{"compound": "thermal ALD of Ru on Ru(0001) from RuH2(PF3)4, then CH3CH2I, then H2", "system": "doses: 10 Pa for 2 s then 100 Pa for 10 s then 100 Pa for 10 s, with 5 s purges", "method": "a mean-field microkinetic model on rev-vdW-DF2 (worse than guessing on published processes)", "remark": "this model missed its lab check; unlimited, CVD-like growth from an endless supply of gas", "net Ru atom uptake per ALD cycle at 400 °C [atoms/nm²]": 0.83}